Calculations on Mo2 Si6 W1 (C222) (-0.8% uniaxial strain along [010]) with DFT-PBEsol yield a longest distance from Mo to its first shell of neighbours of 2.665 Å and a mean transverse strain of 0.154 %.

Calculations on Fe3 Ge2 Mo3 (Pmmm) (-3% uniaxial strain along [100]) with DFT-PBE yield a longest distance from Mo to its first shell of neighbours of 2.958 Å and a mean transverse strain of 1.286 %.

Calculations on WMoN2 (Imm2) (-1% uniaxial strain along [100]) with DFT (r2SCAN) yield a longest distance from Mo to its first shell of neighbours of 2.205 Å and a mean transverse strain of 0.229 %.

Calculations on Bi1 Cr1 Mo1 Sb3 (Pm) (+2.4% uniaxial strain along [100]) with DFT-PBEsol yield a longest distance from Mo to its first shell of neighbours of 2.811 Å and a mean transverse strain of -0.321 %.

Calculations on Ir2 Mo3 Pt2 W1 (Pmm2) (+1.2% uniaxial strain along [010]) with DFT-PBEsol yield a longest distance from Mo to its first shell of neighbours of 2.806 Å and a mean transverse strain of -0.276 %.

With DFT-PBEsol, we obtain for VMo3C2 (Pc) (+2% biaxial strain in the (001) plane) a longest distance from Mo to its first shell of neighbours of 2.141 Å and a strain normal to the (001) plane of -1.564 %.

Calculations on a sheet of MoO3 with DFT-PBEsol (remark: doubtful) yield a longest distance from Mo to its first shell of neighbours of 2.116 Å.

With PBE+D3(BJ), we obtain for Mo2 Nb1 S8 W1 (Cm) (at 3 GPa) a longest distance from Mo to its first shell of neighbours of 2.404 Å and a change in volume of -4.545 %.